Calculated properties

## Ta2Nb4C3N3 (P-3m1), O substituting for N (next to 6 Ta), 1 in 12
r2SCAN meta-GGA results
substitution energy: -1.2 eV

## VRh3 (Pm-3m), Co substituting for V, 1 in 8
SevenNet-0 (machine-learned potential) results
substitution energy: 1.7 eV

## Sc2ZrGa2 (P4/mbm), Si substituting for Ga, 1 in 12
HSE06 hybrid DFT results
substitution energy: -0.5 eV

## Sc4PAsSb2 (P2/m), Sn-on-As substitution (Sn_{As}), 1 in 4
DFT (PBEsol) results
substitution energy: 2.2 eV

## Mg4LaY (F-43m), Hf-on-Y substitution (Hf_{Y}), 1 in 8
optB88-vdW results
remark: doubtful: it includes the strain energy of another functional's geometry
substitution energy: 1.4 eV

## Si2GeSn (P3m1), Bi-on-Sn substitution (Bi_{Sn}) (next to 3 Ge and 1 Si), 1 in 12
r2SCAN meta-GGA results
remark: doubtful
substitution energy: 1.0 eV

## PdAl (P213), Ni substituting for Al, 1 in 16
HSE06 hybrid DFT results
substitution energy: 2.5 eV

## La2Pd4AgSb3 (C222), Bi-on-Sb substitution (Bi_{Sb}) (5-fold site), 1 in 9
r²SCAN+SOC results
remark: doubtful: it includes the strain energy of another functional's geometry
substitution energy: 0.8 eV

## Bi4As2Se3 (P-3m1), Si-on-As substitution (Si_{As}), 1 in 8
vdW-DF3-opt2 results
remark: doubtful
substitution energy: 1.3 eV

## CdZnTe2 (R3m), In-on-Zn substitution (In_{Zn}), 1 in 7
DFT-LDA results
remark: doubtful: it includes the strain energy of another functional's geometry
substitution energy: 0.7 eV

## Hf2ZrS4Se2, Sc substituting for Zr in a sheet, 1 in 4
r2SCAN meta-GGA results
remark: doubtful
substitution energy: 0.5 eV

## Ac2PH2Br (P-3m1), Se-on-Br substitution (Se_{Br}), 1 in 4
r2SCAN meta-GGA results
substitution energy: 1.4 eV